DFT results

1. B at the Σ17 (530)[001] symmetric tilt grain boundary in bcc W, interstitial, 3.42 solute atoms per nm²: DFT (r2SCAN) (remark: the solute changed the boundary's structure) minimum B–W separation 2.30 Å, QTAIM (Bader) atomic charge of the B solute -1.09 e, solute-induced expansion normal to the boundary (relative to the clean boundary) 0.10 Å